PET-OMAD-S+D3(BJ) (machine-learned potential) gives C18H10Cl2N2O4 in P2_1/c (at 6 GPa) (remark: without LO-TO splitting) a top zone-centre optical mode of 3188 cm-1.
DFT-PBEsol gives Ga2Al4P5As in P3m1 a direction-averaged hole mass mh (harmonic mean) of 0.343 m_e, an isotropic shear modulus μ (Hill approximation) of 46.76 GPa, an aggregate Young's modulus Y (VRH) of 118.2 GPa, an elastic stiffness coefficient c11 of 154.9 GPa and an elastic stiffness coefficient c12 of 52.68 GPa.
DFT (r2SCAN) predicts that CoNi6Cu5 in Immm has an atomic volume of 10.9 Å³ per atom.
DFT (r2SCAN) gives Ge3Si4C3 in Cm (biaxial ε∥ = +0.5%, (100) plane) a lattice constant a of 18.32 Å, a cell length b of 3.367 Å, a c-axis length of 4.829 Å, a crystal density of 4.230 g/cm³, an average nearest-neighbor distance of 2.016 Å and a shortest C–neighbor distance in the first coordination shell of 1.897 Å.
hybrid DFT (HSE06) gives PdAgZnTl in F-43m a heat of formation of -0.16 eV/atom.
r2SCAN+rVV10 gives CsAgRuCl6 in P312 a max. atomic spin moment ms of 1.332 μB.
DFT (r2SCAN) gives ordered Ga0.375Al0.625As in Cm (+0.75% uniaxial deformation along [001]) a longest center-to-vertex distance in the Al coordination polyhedron of 2.465 Å.
DFT-PBEsol predicts that NiHgF6 in R-3 (remark: doubtful) has a direction-averaged hole mass mh (harmonic mean) of 3.672 m_e.
r2SCAN+D3(BJ) predicts that 1T-tungsten(IV) selenide has a heat of formation of -0.33 eV/atom. As measured, WSe2 (P63/mmc) has a formation enthalpy of -190.2 kJ/mol (298.15 K, third-law evaluation of vapour pressures at 1173-1423 K, uncertainty 10 kJ/mol, Knudsen effusion).
DFT (LDA) predicts that NaIn2Br3 in Immm has a me* of 0.38 m_e.
DFT-PBEsol predicts that Ir5Ni in Cmmm has a bulk modulus B0 of 356 GPa.
hybrid DFT (HSE06) predicts that scandium monoarsenide in Pm-3m (using the ScSb cell parameters) (remark: doubtful) has an average Fermi velocity of 3.798 10⁵ m/s.
PET-OMat-S (machine-learned potential) predicts that Mg2Y2Pt3 in R-3m has a heat of formation of -0.97 eV/atom.
OFR2 predicts that Li2HgSiS3Se in P1 (remark: doubtful: it includes the strain energy of another functional's geometry) has an energy per atom referenced to the Cm-ordered phase with 67% unlike pairs of 3.524 meV/atom.
DFT-PBEsol gives TiNi4Au in F-43m (at 10 GPa) an atomic volume of 11.6 Å³ per atom.
hybrid DFT (HSE06) predicts that orthorhombic tungstia in Pbcn (biaxial ε∥ = -1%, (001) plane) (remark: doubtful: the result may have an error that comes from the set-up or the analysis) has a me* of 0.41 m_e. Measurements on unstrained WO3 (P21/c) find an electron mass of 0.9 m_e (298 K, approximate value).